1. ThCr2Si2-type BaRu2As2 (I4/mmm), (101) surface, 7.8 Å film: PBEsol DOS near EF (about ±0.2 eV) 0.943 states/eV per atom